DFT results

When TS3 of the aqueous Si(OH)3-NHSiH3 + OH⁻ reaction (Si–N cleavage, cluster model of SiN_x) (6 further explicit waters, etchant at 1 mol/L, associative path; at this point: Si-N breaks) is calculated with B3LYP-D4/C-PCM, the Si-N distance (bond to the leaving group) is 2.317 Å and the magnitude of the imaginary frequency is 142 cm-1.

When a surface Al atom (bonded to 3 O and H; 0.3 Å above the adsorbate-free surface's top heavy atom) beside intact adsorbed BH3 on bare α-Al2O3 (0001) substrate (adsorbed at an areal density of 0.73/nm²) is calculated with PBEsol ΔSCF on r2SCAN+rVV10 geometries (remark: its lab check passed, but had no case like this), the core-level Al 2p3/2 binding-energy shift (relative to the substrate's own line) is 0.36 eV.

We ran ωB97X-D3(BJ) on the insertion reaction IrH(PF3)4 + SiH2 → Ir(SiH3)(PF3)4 in the gas phase and found that its Hirshfeld charge on the Ir in the product is -0.25 e and its Hirshfeld charge on the Si in the product is 0.15 e.

We ran r2SCAN+rVV10 on W/Al(111) (single adatom, 3% biaxial compression) (remark: a lower site may have been missed; the adatom is metastable, as it's lower once it enters or rearranges the surface) and found that its distance to the nearest Al atom (at its lowest site) is 2.30 Å, its height above the clean surface's outermost atom (at its lowest site) is 1.56 Å and its magnitude of its Hirshfeld spin moment (at its lowest site) is 0.04 μB.

When a Cd substitutional on Si in α-quartz silica (P3221, #154) (charge +1, spin 3/2, about C1 symmetry, nucleus: Cd with 5 O at 2.02 to 2.49 Å, part of the defect, 3.08 Å from the atom with the most spin) is calculated with r2SCAN on HSE06 geometries (remark: a lower, rearranged state exists; the isotropic part lacks core polarization), the isotropic ¹¹¹Cd hyperfine coupling a is 50.3 MHz and the axial ¹¹¹Cd hyperfine coupling b (A∥ = a + 2b) is 2.36 MHz.

We ran r²SCAN on a Ga atom (neighbours O at 1.81, 1.83, 1.84 and 1.89 Å; nearest metal Ga at 3.01 Å; 4.98 Å from the defect) at an O vacancy holding one H (charge 0; as H on metal; the missing O was bonded to 2 Ga and 1 Zn; nearest metals Ga at 1.7 Å, Ga at 1.9 Å, Zn at 2.0 Å, Zn at 3.1 Å and Ga at 3.3 Å) in amorphous Ga-Zn oxide (Ga:Zn = 2:1) (remark: a learned potential made the glass; it may ionize in a larger cell; this form is never the stable one in HSE06) and found that its net s spin on the atom (in its PAW sphere) is 0.009 electrons, its net p spin on the atom (in its PAW sphere) is 0.005 electrons and its net d spin on the atom (in its PAW sphere) is 0.001 electrons.

We ran ωB97X-D3(BJ) on the gas-phase ligand exchange CoCp2 + Al(CH3)3 → Co(CH3)Cp + Al(CH3)2Cp (remark: spin-contaminated) and found that its transition-state entropy at 298 K and 1 bar (relative to the separated reactants, doublet path, step 1 of 2) is -189.5 J/(mol K) and its zero-point contribution to the transition-state enthalpy (relative to the separated reactants, doublet path, step 1 of 2) is 7.7 kJ/mol.

When Rh(cyclo[CCHCHCHCH])(C2H4)2 adsorbed on Rh(100) is calculated with r2SCAN+rVV10//rev-vdW-DF2 (remark: the same calculation in rev-vdW-DF2 missed its lab check; an adsorbate's ring lies on the surface, and has nearly left its metal), the formation energy (against Rh(s), CH4(g) and H2(g)) is 7.47 eV.

We ran dielectric-dependent r2SCAN hybrid on r2SCAN geometries on germanium on the gallium sublattice at the Ga-core Lomer dislocation in gallium arsenide (F-43m, #216) (Burgers vector 1/2⟨110⟩, line along ⟨110⟩, glide plane (001), core structure: 5/7 ring, one defect per 16.0 Å of line) (remark: the same calculation in r2SCAN missed its lab check in Si; includes the potential of a charged line, which depends on the cell; the crystal between the cell's cores is strongly sheared) and found that its binding energy to the dislocation (positive if they attract, charge +1) is 1.05 eV.

We ran r2SCAN+rVV10 on non-polar orthorhombic (Pbcn) Hf0.5Zr0.5O2 with Se on 3.12% of the anion sites (zero external stress, random alloy modelled by one Hf16Zr16O62Se2 SQS) (remark: not checked against measurements) and found that its shortest edge of the pseudocubic cell is 5.007 Å, its middle edge of the pseudocubic cell is 5.232 Å and its longest edge of the pseudocubic cell is 5.709 Å.

When a Ca–W defect pair (Ca_{Hf}–W_{Hf}) in monoclinic hafnium oxide (P21/c, #14) (charge -1, spin 1/2, about C1 symmetry, nucleus: Ca with 7 O at 2.20 to 2.41 Å, part of the defect, 3.28 Å from the atom with the most spin) is calculated with DD-PBE0 on HSE06 geometries (remark: the isotropic part lacks core polarization), the isotropic ⁴³Ca hyperfine coupling a is -2.28 MHz and the axial ⁴³Ca hyperfine coupling b (A∥ = a + 2b) is -0.27 MHz.

When the reaction Cu(acac)2 → Cu(acac)* + acac* (dissociative adsorption) on clean (111) surface of Cu (0.88 nm² surface cell) is calculated with rev-vdW-DF2//r2SCAN+rVV10 (remark: not checked against measurements), the reaction energy (from the separated reactants to the product) is -1.78 eV.